When a neutral Cl-on-Se antisite in C3Se2Cl4 (P21/m) (36-atom cell) is calculated with r2SCAN+D3(BJ)-ATM, the total magnetization of the cell is 1 μB and the max. atomic spin moment ms is 0.208 μB.
When a neutral P-on-Ga antisite (site 1 of 2) in InGa₂AlP₄ (indium gallium aluminum phosphide) (Amm2, orthorhombic) (32-atom supercell) is calculated with r2SCAN+D3(BJ) (remark: doubtful: the moment doesn't fit the electron count, so bands are partly filled on this k-mesh), the total magnetization of the cell is 0.666 μB and the max. atomic spin moment ms is 0.135 μB.
When a N-for-O substitution (next to 1 Nb) in ZrNbO₄F (P222₁, orthorhombic) (substituted fraction x = 1/16) is calculated with LDA, the total magnetization of the cell is 1 μB and the max. atomic spin moment ms is 0.686 μB.
When a Co-for-Hg substitution in Cu₂HgSnS₄ (copper mercury tin sulfide) (I4̄2m, tetragonal) (substituted fraction x = 1/4) is calculated with PBEsol (remark: doubtful: the moment doesn't fit the electron count, so bands are partly filled on this k-mesh), the total magnetization of the cell is 2.852 μB and the max. atomic spin moment ms is 1.914 μB.
We ran TASK on a neutral Cu vacancy in Ca₃Mg₂Cu₂P₄ (calcium magnesium copper phosphide) (P3̄m1, trigonal) (33-atom supercell) (remark: doubtful) and found that its total magnetization of the cell is 0.250 μB and its max. atomic spin moment ms is 0.034 μB.
We ran PBEsol on a Zn-for-In substitution in KInO₂ (potassium indium oxide) (R3̄m, rhombohedral) (substituted fraction x = 1/7) and found that its total magnetization of the cell is 1 μB and its max. atomic spin moment ms is 0.129 μB.
We ran SOGGA on a Cr-for-Ag substitution in 3R-silver indium oxide (7.69% Cr doping) (remark: doubtful: the moment doesn't fit the electron count, so bands are partly filled on this k-mesh) and found that its total magnetization of the cell is 4.749 μB and its max. atomic spin moment ms is 3.792 μB.
We ran PBEsol+SOC on a Mo-for-Cd substitution in CdIn₂O₄ (cadmium indate) (I4₁/amd, tetragonal) (substituted fraction x = 1/4) (remark: doubtful: the moment doesn't fit the electron count, so bands are partly filled on this k-mesh) and found that its total magnetization of the cell is 2.12 μB, its max. atomic spin moment ms is 1.591 μB and its magnitude of the largest atomic orbital magnetic moment is 0.109 μB.